Computed values

SG4 predicts that K1 O2 Sc1 (11-20) (P6<sub>3</sub>/mmc) (8.0-Å-thick slab) has a VBM depth below vacuum of 3.05 eV.